DFT results

[SevenNet-0 (machine-learned potential)] Ru₅Pt (Pmmn) (remark: without LO-TO splitting): highest Γ-point phonon frequency = 235 cm-1
[DFT (PBE)] La₄BiSb (I4mm) (remark: without LO-TO splitting): highest Γ-point phonon frequency = 124 cm-1